{"formula": "Y3Gd5O12", "sg": "I212121", "xc": "DFT-r2SCAN", "me* [mₑ]": 0.67}